Q: What does vdW-DF-cx give for a neutral K vacancy in K2GeF6 (P-3) (27-atom cell)?
A: The net spin moment of the cell is 1 μB and the largest spin moment on one atom is 0.076 μB.

Task: estimate the HSE06@PBE result for a film, in (110) orientation, of zinc monoselenide (around 10 angstroms thick, outermost selenium swapped out for sulfur).
Answer: computed smallest direct gap 2.830 eV

Task: estimate the DFT (PBE) result for Si substituting for Al in In2GaAlN4 (P3m1) (1 in 4).
Answer: lattice constant a 3.354 Å, lattice constant c 11.09 Å, mean distance from the doped site to its 4 nearest neighbours 1.851 Å and change in volume per atom -0.234 %

Task: estimate the DFT (PBEsol) result for hcp gold (0001) (P63/mmc, #194) (7.2 Å thick film) (remark: doubtful: the k-mesh, or the interpolation on it, may be too coarse).
Answer: surface energy 0.95 J/m²
In experiments on Au (Fm-3m), the mean surface energy is 1.37 J/m² (in ultra high vacuum or helium).